First-principles data

BaMgZrSe4 (P4/nbm), +2.4% biaxial strain in the (001) plane, other dimensions held
functional: optB88-vdW
calculated direct band gap: 2.479 eV

PoCl (C2/m), +2.25% biaxial strain in the (001) plane
functional: r²SCAN+D3(BJ)
frequency of the lowest Γ-point optical mode (negative values denote imaginary frequencies): 31.91 cm^-1

CaTeF6 (C2/m)
functional: DFT-PBEsol
direction-averaged optical dielectric constant: 2.225
directionally averaged long-wavelength refractive index: 1.492

ScMnPt2 (I4/mmm), on the lattice of TiMnPt2
functional: DFT-PBEsol
remark: without LO-TO splitting
highest optical phonon frequency at Γ: 300 cm^-1